Simulation summary

amorphous InGaZnO4 (cooled at 3 K/ps), O atom (bonded to 3 In and 1 Zn; 3.86 Å from the defect) at interstitial H (charge -1; as H on metal; nearest metals Ga at 1.6 Å, Zn at 1.8 Å, Zn at 2.5 Å, Ga at 2.6 Å and Zn at 2.7 Å) by HSE06 on r2SCAN geometries (remark: such values missed their lab check; a learned potential made the glass; usually not the lowest form at this charge) => quadrupole coupling C_Q of ¹⁷O 2.30 MHz
amorphous indium gallium zinc oxide with an atomic ratio of In:Ga:Zn = 2:1:1, O atom (bonded to 2 In and 2 Zn; 2.71 Å from the defect) at interstitial H (charge -1; as a hydroxyl; nearest metals Zn at 2.5 Å, Ga at 2.8 Å, In at 2.8 Å, In at 3.0 Å and In at 3.0 Å) by r2SCAN (remark: such values missed their lab check; a learned potential made the glass; it may ionize in a larger cell; metals trap two of the electrons, and in HSE06 such forms are almost never as stable as charge +1) => quadrupole coupling C_Q of ¹⁷O -3.24 MHz, field-gradient asymmetry η 0.39